At the DFT-r2SCAN level, a neutral K vacancy in KCuH2 (I-42d) (32-atom cell) shows a mean outward shift of the defect site's first shell of neighbours of 0.032 Å and a largest shift of a host atom of 0.510 Å.
According to HISS, ZrTiCoPd (#99) has a calculated band gap of 0.00 eV.
According to DFT-r2SCAN, Zn substituting for Au (8-fold site) in Sr3Au9Ag2 (C2/m) (1 in 18) has a lattice constant a of 14.64 Å, a lattice constant b of 9.673 Å, a lattice constant c of 4.630 Å, a mean distance from the doped site to its 8 nearest neighbours of 2.749 Å and a change in volume per atom of -0.699 %.
According to DFT-r2SCAN, the neutral Fe vacancy (VFe) (14-fold site) in Fe4CoAl (#123) (24-atom cell) has a density of states within about 0.4 eV of the Fermi level of 0.532 states/eV per atom, a spin polarisation near the Fermi level of -41.26 %, a net spin moment of the cell of 45.54 μB and a largest spin moment on one atom of 2.966 μB.
At the DFT (LDA) level, neutral antisite Ca on the Sc sublattice (CaSc) (site 1 of 2) in CaSc4Se5 (#12) (30-atom cell) shows a density of states within about 0.4 eV of the Fermi level of 0.463 states/eV per atom.
According to DFT-r2SCAN, Al at the Mg position (AlMg) (site 3 of 3) in Mg5Pd4Sn (#123) (1 in 20) has a substitution energy of 0.22 eV.
According to HSE06+D3(BJ), N at the S position (NS) (site 2 of 4) in ordered HfSSe0.5Te0.5 (#1) (1 in 8) has a substitution energy of 1.59 eV.
According to PET-OMat-S (machine-learned potential), Ta at the Zr position (TaZr) (site 1 of 4) in HfZr4MoN6 (#156) (1 in 16) has a substitution energy of 1.21 eV.
At the DFT-r2SCAN level, a neutral Rh vacancy in RhPtGa4 (P4/mmm) (48-atom cell) shows a mean outward shift of the defect site's first shell of neighbours of -0.131 Å and a largest shift of a host atom of 0.132 Å.
According to DFT-r2SCAN, ordered Ba0.5Ca0.5Sc4Ga5 (#139) has a calculated band gap of 0.00 eV.
According to DFT-PBEsol, the (100) face of CaRhIrSn2 (#129) (4.4 Å film) (remark: doubtful) has a density of states within about 0.2 eV of the Fermi level of 0.714 states/eV per atom.
At the r2SCAN+SOC level, Ti4MoC5 (R-3m) shows a formation energy of -0.86 eV/atom.
At the DFT-HSE06 level, the (11-20) face of Nb2VWC3 (#160) (6.1 Å film) (remark: doubtful: it includes the strain energy of another functional's geometry) shows a surface energy of 3.03 J/m2.
According to PET-MAD-S 1.6 (machine-learned potential), ZrPtZn (#189) has an elastic constant C44 of 65.27 GPa, a highest zone-centre vibration of the computed cell of 221.3 cm⁻¹, a Poisson's ratio (Hill average) of 0.347, a longitudinal speed of sound in a polycrystal of 4.422 km/s, a transverse speed of sound in a polycrystal of 2.142 km/s and an elastic Debye temperature of 277.1 K.
At the AM05 level, Sc at the Ti position (ScTi) in TiMnPtAl (#216) (1 in 8) (remark: doubtful: it includes the strain energy of another functional's geometry) shows a substitution energy of 0.66 eV.
At the DFT-r2SCAN level, Ge at the Ga position (GeGa) in LaY2Ga6 (#162) (1 in 18) shows a substitution energy of -0.11 eV.